[r²SCAN] KW5ReAsTe7 (space group Pm, monoclinic): net magnetic moment μ = 0.00 Bohr magnetons per atom
[HSE06] Be6Ga8AlSi6B3N24 (space group P1): net magnetic moment μ = 0.00 Bohr magnetons per atom